Computed values

crystal, symmetry, system, functional, remark, result
NiBi2SnO6, Cm, -, DFT-PBEsol, not the ground state, net magnetization 0.19 μ_B/atom
rhombohedral WTiC, R3m, on the lattice of ZrTiC, DFT-PBE, -, electronic DOS in a window of about ±0.2 eV centered on the Fermi energy 0.664 states/eV per atom; ⟨vF⟩ 2.474 10⁵ m/s; unscreened plasma energy averaged over polarisation directions 2.657 eV; in-plane Drude plasma frequency 2.515 eV; c-axis Drude plasma frequency 2.920 eV; directionally averaged resistivity–mean free path product 18.01 10⁻¹⁶ Ω m²
monoclinic Zr3TaTe8, P2/m, -, rev-vdW-DF2, "doubtful: the average over energy may be far from the value at the Fermi level itself, and can even change the other way", electronic DOS in a window of about ±0.4 eV centered on the Fermi energy 0.431 states/eV per atom
trigonal Al5InSb6, P31m, +2% biaxial strain in the (0001) plane, DFT (LDA), -, calculated Eg^dir 0.551 eV